Simulation summary

compound  space group  case  functional  remark  result
silicon (Si)  Fd$\bar{3}$m  interstitial silver atom at a pure-edge Lomer dislocation, Burgers vector 1/2⟨110⟩, line along ⟨110⟩, glide plane (001), core structure: 5/7 ring, one defect per 15.4 Å of line  dielectric-dependent r²SCAN hybrid on r²SCAN geometries  the same calculation in r2SCAN missed its lab check; the crystal between the cell's cores is strongly sheared  binding energy to the dislocation (positive if they attract, charge +1) 1.28 eV
silicon carbide (SiC)  F$\bar{4}$3m  N_Si at the C core of the 30° Shockley partial dislocation, Burgers vector 1/6⟨112⟩, line along ⟨110⟩, glide plane (111), core structure: glide set, with its core atoms paired along the line, one defect per 12.3 Å of line  r2SCAN  this method missed its lab check in Si  binding energy to the dislocation (positive if they attract, Fermi level 0.49 eV above the valence band) 0.95 eV; binding energy to the dislocation (positive if they attract, Fermi level 1.72 eV above the valence band) 1.82 eV